Calculated properties

Ca4SeTe3 (Cmmm), As_Se defect, 1 in 4 by vdW-DF-cx (remark: doubtful: it includes the strain energy of another functional's geometry) → substitution energy 2.76 eV
MgScAg2F7 (Imm2), Cl substituting for F (site 1 of 6), 1 in 28 by r2SCAN → substitution energy 2.06 eV
gamma2-Al8Mn5, Hg_Al defect (next to 8 Al and 3 Mn), 1 in 16 by r2SCAN → substitution energy 0.83 eV
L12 Ru3Nb, Rh_Nb defect, 1 in 8 by LDA (remark: doubtful: it includes the strain energy of another functional's geometry) → substitution energy 1.23 eV
La2OS2 (Ibam), P_O defect, 1 in 6 by PBEsol → substitution energy 6.53 eV
TaLu2LaO7 (Cmcm), W_Ta defect, 1 in 4 by PBEsol → substitution energy 3.42 eV
Al4Pt3Sr2Ge (P-4m2), Sn_Ge defect, 1 in 4 by HSE06 → substitution energy 0.19 eV
SrMgIn2Al (I-4m2), Sn substituting for Mg, 1 in 5 by PET-OMAD-S (machine-learned potential) → substitution energy 0.15 eV
AlCoTi (I4mm), Nb_Ti defect, 1 in 9 by HSE06 (remark: doubtful: it includes the strain energy of another functional's geometry) → substitution energy 0.24 eV
In3Sc3Y2N8 (C2/m), P_N defect (site 3 of 5), 1 in 16 by HSE06 → substitution energy 2.43 eV
Nb3B2 (P4/mbm), Sn substituting for Nb (6-fold site), 1 in 18 by r2SCAN → substitution energy 4.20 eV
Hf5N2 (P-1), Ti_Hf defect (site 3 of 3), 1 in 20 by r²SCAN+D3(BJ)-ATM+SOC (remark: doubtful: it includes the strain energy of another functional's geometry) → substitution energy 0.10 eV
Pt3PdS4 (P42/m), As_S defect, 1 in 16 by LDA (remark: doubtful: it includes the strain energy of another functional's geometry) → substitution energy 1.49 eV
inverse trirutile V2WO6, Mg_W defect, 1 in 4 by PBEsol → substitution energy -1.82 eV
CdZnSe2 (C2), Cl substituting for Se (next to 1 Cd and 3 Zn), 1 in 18 by PBEsol → substitution energy 0.67 eV
NaKRb4Sb2 (P-6m2), As_Sb defect (next to 3 K and 8 Rb), 1 in 8 by MS0 (remark: doubtful: it includes the strain energy of another functional's geometry) → substitution energy 0.28 eV
Al4Ni3Co (P4/mmm), Fe_Co defect, 1 in 8 by r2SCAN → substitution energy 0.72 eV
TiO2-II, Ba_Ti defect, 1 in 16 by HSE06 (remark: doubtful: it includes the strain energy of another functional's geometry) → substitution energy 6.85 eV
MgCd2Se3 (Cm), As substituting for Se (site 2 of 6), 1 in 12 by PBEsol+D3 (remark: doubtful: it includes the strain energy of another functional's geometry) → substitution energy 2.21 eV
BeP2 (C2/c), Br_P defect (site 2 of 5), 1 in 32 by PBEsol → substitution energy 1.64 eV
CoFe7 (Pmmm), Ga_Co defect, 1 in 4 by r2SCAN (remark: doubtful: it includes the strain energy of another functional's geometry) → substitution energy 0.00 eV
Ru2NiAgAl6 (C2), Zn substituting for Al (site 4 of 6), 1 in 18 by vdW-DF (remark: doubtful: it includes the strain energy of another functional's geometry) → substitution energy 0.50 eV
Ag8Ca3 (Im-3m), In_Ag defect (6-fold site), 1 in 32 by r²SCAN+D3(BJ)+SOC → substitution energy -0.39 eV
L12 TaRh3 (Pm-3m), W substituting for Rh, 1 in 24 by OFR2 (remark: doubtful: it includes the strain energy of another functional's geometry) → substitution energy 1.26 eV
GaS (R-3m), Te substituting for S, 1 in 26 by r²SCAN+D3(BJ) → substitution energy 1.14 eV
wurtzite ZnSe (P63mc), Sn_Zn defect, 1 in 18 by vdW-DF-cx (remark: doubtful: it includes the strain energy of another functional's geometry) → substitution energy 1.71 eV
2H-NbSe2 (P63/mmc), O_Se defect, 1 in 16 by TM (remark: doubtful: it includes the strain energy of another functional's geometry) → substitution energy -1.87 eV
stishovite (SiO2) (P42/mnm), C_Si defect, 1 in 16 by PBEsol → substitution energy 8.64 eV
Ga2CuPtY (P4/nmm), Au_Pt defect, 1 in 6 by HSE06 (remark: doubtful: it includes the strain energy of another functional's geometry) → substitution energy 0.99 eV
Cu2NiMn (I4/mmm), vanadium at the manganese position, 1 in 9 by r²SCAN+rVV10 → substitution energy 0.65 eV
In2Ca4O (I41/amd), Sr_Ca defect (13-fold site), 1 in 16 by SG4 (remark: doubtful: it includes the strain energy of another functional's geometry) → substitution energy 0.35 eV
AgPtNb6 (Pm-3), Au_Ag defect, 1 in 4 by PBEsol → substitution energy -1.13 eV